Simulation summary

formula  symmetry  case  functional  radial distance R of the 4 nearest Si atoms from Te [Å]  force constant k of the Te–Si stretch (4 nearest Si atoms) [eV/Å²]
3C-SiC  F-43m  Te on C's site, charge +2  r2SCAN  2.34  14.7